DFT results

InGa<sub>5</sub>P<sub>5</sub>Sb (P3m1, No. 156), (0001) plane strained biaxially by -1.2% by rev-vdW-DF2 -> calculated bandgap 0.00 eV
In<sub>2</sub>CdF<sub>4</sub> (I4/mmm, No. 139), (001) plane strained biaxially by +3.6%, remaining dimensions unchanged by PBEsol0 -> calculated bandgap 2.48 eV
YZrP<sub>2</sub> (C2/m, No. 12) by DFT-r2SCAN -> calculated bandgap 0.00 eV
Sc<sub>2</sub>NbZn (P4/mmm, No. 123) by HISS -> calculated bandgap 0.00 eV